First-principles data

Compound, Symmetry, Case, Functional, Remark, Result
NaPoSe2(1 0 1) surface, "I41/amd, #141", 5.3 Å thick film, PET-MAD-S 1.6 (machine-learned potential), -, surface energy γ 0.30 J/m²
manganese platinum phosphide MnPt5P, "P4/mmm, #123", "Ag_Pt center (11-fold site), substitution level 1/20", r2SCAN meta-GGA, doubtful, total spin moment m_s of the cell 18.96 μB
MoW3S4Te4, "Cm, #8", "nanosheet, 2 monolayers", DFT-LDA, -, electron affinity (EA) 4.06 eV
Zr4Cu3, I4/mmm, "(110) surface, 11.4 Å film", DFT (PBEsol), -, density of states N(E) averaged over approximately E_F ± 0.2 eV 0.868 states/eV per atom